{"compound": "(11-20) Pt2SiSr surface", "space_group": "#180", "system": "slab thickness = 7.2 Å", "method": "HSE06", "calculated electronic band gap [eV]": 0.0}
{"compound": "AlAs2Ga3PSb", "space_group": "#1", "method": "PBE0", "calculated electronic band gap [eV]": 2.0}
{"compound": "C6Ti5Zr", "space_group": "#12", "method": "HISS", "calculated electronic band gap [eV]": 0.0}
{"compound": "LaPt2TiZn", "space_group": "#119", "method": "HSE06", "calculated electronic band gap [eV]": 0.0}
{"compound": "(100) Ba2HgSb2 surface", "space_group": "#36", "system": "slab thickness = 9.7 Å", "method": "vdW-DF-cx", "calculated electronic band gap [eV]": 1.0}
{"compound": "LaYO2", "system": "(11-20) film, about 13 Å thick (on the ordered crystal's own axes)", "method": "HSE06", "calculated electronic band gap [eV]": 0.0}
{"compound": "HfZrTa4Mo2C6", "space_group": "Pm", "method": "r²SCAN", "calculated electronic band gap [eV]": 0.0}
{"compound": "(311) Te surface", "space_group": "#221", "system": "slab thickness = 10.5 Å", "method": "r2SCAN+D3(BJ)+SOC", "calculated electronic band gap [eV]": 0.0, "measured": "bulk Te (helical chains): band gap 0.33 eV"}
{"compound": "SbAsTe3", "space_group": "C2/m", "system": "sheet, 1 layer", "method": "r2SCAN+D3(BJ)", "calculated electronic band gap [eV]": 0.6}
{"compound": "Al2AsBi", "space_group": "I-42d", "system": "(110) surface, 4.3 Å film", "method": "r²SCAN", "calculated electronic band gap [eV]": 1.8}
{"compound": "Ir2CoZn", "space_group": "R3m", "system": "(11-20) surface, 4.0 Å film", "method": "HSE06", "calculated electronic band gap [eV]": 0.0}
{"compound": "(110) CoFe2MnNi2 surface", "space_group": "#123", "system": "slab thickness = 5.2 Å", "method": "PBEsol+DMFT", "calculated electronic band gap [eV]": 0.0}